| Formula | Case | Theory | Remark | Impurity segregation energy with respect to the substitutional position in bulk Mo (negative = attractive) [eV] |
|---|---|---|---|---|
| Zn at a Σ = 11 (113)[1-10] symmetric tilt GB in body-centred cubic Mo | solute swapped for a Mo atom 1.1 Å from the plane of the boundary, one per 0.99 nm² of boundary area | DFT-r2SCAN | this method missed its lab check | -0.42 |